Computed values

When rhombohedral V2IrN (space group #166) is calculated with r²SCAN, the N_3d(EF) of V in states/(eV·V atom) is 0.70, the N_5d(EF) of Ir in states/(eV·Ir atom) is 0.52 and the N_2p(EF) of N in states/(eV·N atom) is 0.043.
We ran r2SCAN+U on Tl2Ni3F8 (space group C2/m) and found that its electron band mass is 1.30 m₀.
We ran r²SCAN on AcH2 (space group Fm-3m) and found that its theoretical VBM–CBM gap is 0.00 eV.
We ran r²SCAN on tetragonal Ag4Zn3Al (space group #139) and found that its imaginary dielectric function ε2 (interband only) at 0.5 eV is 47, its imaginary dielectric function ε2 (interband only) at 0.75 eV is 12, its imaginary dielectric function ε2 (interband only) at 1 eV is 5.2, its imaginary dielectric function ε2 (interband only) at 1.25 eV is 5.9, its imaginary dielectric function ε2 (interband only) at 1.5 eV is 16 and its imaginary dielectric function ε2 (interband only) at 2 eV is 15.
We ran r²SCAN on rhombohedral Ba2CdB6O12 (space group #148) and found that its density of states effective mass for electrons is 0.56 m₀, its effective density of states in the conduction band at 300 K is 1.1e+19 cm^-3, its energy distance from the lowest conduction band to the next is 1.60 eV, its valence-band hole effective mass is 3.2 m₀, its m*_DOS,h is 9.3 m₀ and its effective density of states for holes at T = 300 K is 7.2e+20 cm^-3.
When hexagonal Sc3Ru3Sn2Si (space group #189) is calculated with r²SCAN, the resistivity × MFP, worst axis is 768 ×10⁻¹⁶ Ω m².
When rhombohedral K4Np3VTe8 (space group #166) is calculated with r2SCAN+rVV10, the average Bader charge of K is 0.79 e, the average Bader charge of Np is 1.68 e, the average Bader charge of V is 1.15 e and the average Bader charge of Te is -1.17 e.
When monoclinic As2Se2S (space group #12) is calculated with r2SCAN+rVV10, the electric field gradient Vzz at S is 7.52 ×10²¹ V/m², the quadrupole asymmetry parameter for sulfur is 0.58, the abs(CQ) for S is 12.6 MHz and the highest S NQR frequency is 6.66 MHz.
When Ti5GaTe2 (space group I4/mcm) is calculated with r²SCAN, the plasma frequency is 2.56 eV, the r.m.s. Fermi speed is 2.32 ×10⁵ m/s, the product of electrical resistivity ρ and carrier mean free path λ is 19.0 ×10⁻¹⁶ Ω m², the lowest plasma frequency ωp is 2.16 eV, the maximum Drude plasma frequency is 3.22 eV and the resistivity × MFP along the best axis is 13.0 ×10⁻¹⁶ Ω m².
When tetragonal Pd3CuAu12 (space group #123) is calculated with r²SCAN, the ΔHf is -0.07 eV per atom.
When hexagonal Sc3Ni2In3 (space group #189) is calculated with r²SCAN, the electronic density of states at the Fermi level N(EF) is 0.55 per eV per atom.
When Sc2WO6 (space group P321) is calculated with HSE, the theoretical VBM–CBM gap is 4.55 eV.